Computed values

HSE06 predicts that monoclinic Rb<sub>2</sub>U<sub>2</sub>HfTe<sub>6</sub> (space group C2/m, #12) has a calculated E<sub>g</sub> of 0.6 eV.
HSE06 gives tetragonal Rb<sub>2</sub>SnI<sub>2</sub>Br<sub>2</sub> (space group I4/mmm, #139) a calculated E<sub>g</sub> of 1.4 eV.
HSE06 predicts that MgSn(SO4)2 (space group C2/m) has a calculated E<sub>g</sub> of 5.4 eV.
r2SCAN gives monoclinic BaRh<sub>2</sub>BiSb (space group P2<sub>1</sub>/m, #11) a calculated E<sub>g</sub> of 0.0 eV.